- CdAg2GeS4 in #121, in the Ag2CdSnS4 lattice: HSE06 calculated band gap 1.6 eV [measured: unstrained CdAg2GeS4 (orthorhombic): band gap = 2.32 eV]
- Ga4InP3Sb2 in #160, biaxially strained by -1.5% in the (0001) plane: r²SCAN atomic volume 24 Å³ per atom
- TaCrSiC3 in P3m1: PET-OMat-S (machine-learned potential) atomic volume 12 Å³ per atom
- V3TaCN in #8: PET-OMat-S (machine-learned potential) (remark: without LO-TO splitting) ω_max(Γ) 705 cm^-1
- In5B2Sb3As4 in R3m: PBEsol atomic volume 26 Å³ per atom
- Pt5Ta in #10: PBEsol DOS within ~0.4 eV of EF 0.713 states/eV per atom, Γ-point frequency of the computational cell's topmost phonon branch 190.4 cm^-1
- cubic AlP: PBEsol atomic volume 20 Å³ per atom
- Pd4Si in #65: r²SCAN formation energy from the elements -0.5 eV/atom